| Formula | Space group | Case | Theory | Remark | Result |
|---|---|---|---|---|---|
| the third transition state in the aqueous cleavage of the Si-O bond of Si(OH)F2-OSiH3 (a cluster model of SiO2) by OH⁻ | - | 6 further explicit waters, etchant at 1 mol/L, associative path; at this point: Si-O breaks | B3LYP-D4/C-PCM | - | distance between the central Si and the leaving O 2.629 Å; magnitude of the imaginary wavenumber 106 1/cm |
| ZnO | - | point defect Cu_Zn, charge state +1, 2 unpaired electrons, free-carrier scattering neglected, defect concentration 1 × 10²⁰ cm⁻³, directionally averaged | PBEsol (partly with r2SCAN force constants) + T-matrix and Boltzmann transport | the same calculation in r2SCAN missed its lab check on dopants that give free carriers; the defect's scattering is probably a little low; leaves out scattering by the defect's spin or reorientation; the change in the bonds probably reaches beyond the atoms calculated; from a small supercell, whose images affect the defect strongly; sensitive to a small gap between the defect's levels | κL (300 K, boundary MFP 20 nm) 9.34 W/(m K); κL (300 K, boundary MFP 100 nm) 17.3 W/(m K); κL (300 K, boundary MFP 1000 nm) 27.1 W/(m K) |
| monoclinic HfO2 | - | point defect Pb_Hf, charge +1, spin 1/2, about C1 symmetry, nucleus: Hf with 7 O at 2.04 to 2.22 Å, 2.17 Å from the atom with the most spin | PBEsol on HSE06 geometries | the isotropic part lacks core polarization | isotropic component of the ¹⁷⁷Hf hyperfine tensor -10.7 MHz; ¹⁷⁷Hf anisotropic hyperfine parameter b (A∥ = a + 2b) -0.28 MHz |
| amorphous-phase In2O3 | - | In atom (bonded to 5 O; 3.09 Å from the defect) at interstitial H (charge -1; as H on metal; nearest metals In at 1.7 Å, In at 3.1 Å, In at 3.1 Å, In at 3.2 Å and In at 3.5 Å) | HSE06 on r2SCAN geometries | such values missed their lab check, which had only other elements; a learned potential made the glass; usually not the lowest form at this charge; includes a lasting rearrangement of the glass | indium-115 quadrupolar coupling C_Q -133 MHz |
| the reaction Ir(EtCp)(chd)* → Ir(EtCp)* + chd* on Ir(211) precovered with 7.7 CO per nm² | - | 1.82 nm² cell, chd: 1,3-cyclohexadiene | harmonic transition-state theory on r2SCAN+rVV10//rev-vdW-DF2 | the same calculation in rev-vdW-DF2 missed its lab check on clean surfaces' barriers; an adsorbate's ring lies on the surface, and has nearly left its metal; the barrier may be far too high, as the path may not begin at the reactant's lowest pose; the saddle has no imaginary mode on a rigid slab; may be too fast, as any rise to the separated fragments isn't counted | log₁₀ of the forward rate constant kf (s⁻¹) at 200 °C -3.1; log₁₀ of the forward rate constant kf (s⁻¹) at 300 °C 0.0; log₁₀ of the forward rate constant kf (s⁻¹) at 400 °C 2.1 |
| Zn2SnO4 (P4122) with Ce on 6.25% of the Zn sites (1.5×10²¹ cm⁻³) | - | periodic array of neutral dopants, site beside 4 O, at the undoped r2SCAN lattice, site symmetry 2, no spin-orbit coupling | TASK on r2SCAN geometries | the same calculation in HSE06 missed its lab check | conductivity effective mass along c (pristine host, rigid-band model, same electron density) 0.482 mₑ; basal-plane (⊥ c) electron conductivity mass of the pristine host under equivalent rigid-band n-type doping 0.489 mₑ |
| Ta2C | P-3m1 | La migration by the vacancy mechanism, on Ta's site, paired with a vacancy of Ta | r2SCAN | not checked against measurements; activation energies built on it missed their lab check | activation energy for migration within the (001) plane 5.04 eV; upper-bound activation energy for migration in three dimensions 7.30 eV; energy of the highest solute–vacancy exchange transition state above the lowest-energy solute–vacancy pair 5.04 eV |
| amorphous indium gallium oxide with an atomic In:Ga ratio of 1:5 | - | O atom (neighbours Ga at 1.87 Å (which has 4 O), Ga at 1.89 Å (4 O), In at 2.11 Å (5 O); 2.23 Å from the defect) at an O vacancy (charge 0; the missing O was bonded to 3 Ga; nearest metals Ga at 1.5 Å, Ga at 1.6 Å, Ga at 2.3 Å, In at 3.1 Å and Ga at 3.4 Å), 1 eV broadening applied, energy calibrant: measured ZnO peak | LAK with a full core hole on r2SCAN geometries | such values missed their lab check; a learned potential made the glass | O K-edge onset energy (σ = 0.25 Mb) 532.03 eV; center of mass of the O K-edge XAS spectrum between 528 and 548 eV 538.75 eV; energy position of peak 1 of 4 in the O K-edge X-ray absorption near-edge structure 532.9 eV; energy position of oxygen K-edge XANES peak 2 of 4 536.3 eV; O K-edge absorption peak energy (3rd of 4 peaks) 543.0 eV; photon energy of the 4th of 4 absorption maxima at the oxygen K edge 545.6 eV |